Calculated properties

acac adsorbed on Rh(211), acac: acetylacetonate by rev-vdW-DF2 → shortest adsorbate-to-substrate O–Rh bond distance 2.02 Å, shortest adsorbate-to-substrate C–Rh bond distance 2.15 Å, longest intra-adsorbate C-C bond length 1.51 Å, max. C-O bond length (adsorbate) 1.33 Å